{"compound": "gallium nitride", "system": "defect pair of phosphorus on the nitrogen site and a hydrogen interstitial defect, charge 0, spin 1/2, about Cs symmetry, nucleus: P with 1 H at 1.69 Å and 4 Ga at 2.22 to 2.27 Å, part of the defect, 1.69 Å from the atom with the most spin", "method": "HSE06 hybrid DFT", "remark": "this charge is never the stable one; the isotropic part lacks core polarization", "isotropic ³¹P hyperfine coupling constant [MHz]": 290, "anisotropic part of the ³¹P hyperfine tensor, (A∥ − a_iso)/2 [MHz]": 29.3}
{"compound": "adsorbate-free α-Al₂O₃(0001)", "system": "ordered monolayer of the amine C4H11N (R-NH2 → RNH2*, R = butyl)", "method": "r2SCAN+rVV10 on rev-vdW-DF2 geometries", "remark": "this kind of calculation missed its lab check", "packing density with the lowest energy per molecule among 2.56, 3.41 and 5.11 [molecules/nm²]": 2.56}
{"compound": "O-transfer step from adsorbed CF₃C(O)O to the Rh(211) surface, CF₃C(O)O* → CF₃CO* + O*", "method": "r2SCAN+rVV10//rev-vdW-DF2", "remark": "not checked against measurements; the slab's lower magnetic state isn't used", "reaction energy for separately adsorbed reactants and products [eV]": 0.20}
{"compound": "BH₂F_ads on iridium (211)", "method": "RPBE//rev-vdW-DF2", "remark": "the same calculation in rev-vdW-DF2 missed its lab check; a bond is so stretched that an adsorbate may be little more than its pieces; some starts fell apart, so it may be short-lived", "adsorbate binding energy (negative = attractive) [eV]": -0.75, "formation energy w.r.t. BH₃(g) + HF(g) + H₂(g) [eV]": -2.07}
{"compound": "initially bare rutile SnO2(110), after adsorbing 7.0 HCl per nm²", "system": "reaction HCl(g) → HCl(surface, split or whole), 1.29 nm² cell", "method": "RPBE//r2SCAN+rVV10", "remark": "not checked against measurements; a rebuilt layer, which a real surface needn't reach; sensitive to the slab's thickness", "mean energy of reaction for building up this coverage from zero [eV]": -0.81, "mean differential reaction energy over the coverage step from 4.7 per nm² to this coverage [eV]": -0.08}
{"compound": "N on S's site beside N on S's site in the same plane in free-standing monolayer 2H-WS2", "method": "r2SCAN+rVV10 with spin–orbit coupling", "remark": "such values missed their lab check", "ε(-1/0) − Ev [eV]": 0.80, "Ec − ε(-1/0) [eV]": 0.91, "(0/-1) charge transition level relative to the vacuum level [eV]": -4.92, "ε(-2/-1) − Ev [eV]": 1.82, "Ec − ε(-2/-1) [eV]": -0.11, "(-1/-2) charge transition level relative to the vacuum level [eV]": -3.90}
{"compound": "(0001)-oriented β-Si₃N₄ with surface concentrations of 6.0 × 10¹⁴ NH₂/cm² and 6.0 × 10¹⁴ NH/cm²", "system": "C atom (in C3H9Si; bonded to 3 H and Si; one of 3 alike) of the adsorbed product of the step N-H* + SiMe3Cl → N-SiMe3* + HCl, at a coverage of 0.67/nm²", "method": "r2SCAN+rVV10", "remark": "the product may have lower forms", "internuclear distance of the carbon-hydrogen bond [Å]": 1.09, "internuclear distance of the carbon-silicon bond [Å]": 1.87, "perpendicular height above the outermost heavy atom of the adsorbate-free substrate [Å]": 2.5}
{"compound": "[LaCl₂(H₂O)₇]+ in aqueous media", "system": "capped square antiprismatic, singlet", "method": "B3LYP-D4/C-PCM with no outer waters", "O–H bond length for the most positively charged H [Å]": 0.971, "zero-point energy (ZPE) [kJ mol⁻¹]": 439.2, "coordination number of the La center": 9}
{"compound": "wurtzite GaN with Sc on 16.7% of the cation sites", "system": "(0001) film at +3% biaxial strain, one quasi-random Ga40Sc8N48 cell, single domain", "method": "r2SCAN meta-GGA", "remark": "not checked against measurements", "e33 [C m⁻²]": 1.82, "e31 [C m⁻²]": -0.22, "e15 [C m⁻²]": -0.10, "e31,f [C m⁻²]": -0.95}
{"compound": "Hf in place of one Ta atom 2.2 Å below the Ta(110) surface", "method": "BEEF-vdW on rescaled rev-vdW-DF2 geometries", "remark": "the same calculation in rev-vdW-DF2 missed its lab check on pure metals", "ΔE_sub (Hf from Hf(s), Ta to Ta(s)) [eV]": 0.39, "seg. energy (ref. like site at depth 4.6 Å, negative favors this site) [eV]": -0.01}
{"compound": "Mo(110)-(2×1)-O surface (0.5 ML, threefold hollow sites)", "system": "reaction HfCl4 → HfCl3* + Cl* (dissociative adsorption), 1.12 nm² supercell", "method": "rev-vdW-DF2//r2SCAN+rVV10", "remark": "not checked against measurements", "energy change from the separated reactants to the product, at the best site located [eV]": -2.55}
{"compound": "gas-phase reaction Al(SiH3)Cl2 → AlCl2 + SiH3", "method": "a collision-limit estimate on PBE0-D3(BJ)", "remark": "not checked against measurements", "upper limit of log10 k∞ (k∞ in s⁻¹) at 200 °C": -13.1, "upper limit of log10 k∞ (k∞ in s⁻¹) at 300 °C": -7.6, "upper limit of log10 k∞ (k∞ in s⁻¹) at 400 °C": -3.8}